formula	symmetry	functional	volume [Å³/atom]
rhombohedral MgCd₃S₂Se₂	R3m, #160	LDA	20.3
trigonal Ga₃AlPAs₃	P3m1, #156	r2SCANh	22.0